DFT results

Formula & Space group & Functional & Remark & Result \\
\hline
trigonal Ge3 S1 Se1 Te1 & P3m1, trigonal & SevenNet-l3i5 (machine-learned potential) & doubtful: it relaxed to a cell whose proportions differ from the given one's by over 8% & c$_{44}$ 2.09 GPa; Poisson's ratio (Hill) 0.376; v$_{L}$ (polycrystal) 2.481 km/s; polycrystalline shear wave velocity 1.105 km/s; θ$_{D}$^el 127.3 K \\
ZnSiN2 & P-6m2 & DFT (LDA) & - & c$_{44}$ 10.14 GPa \\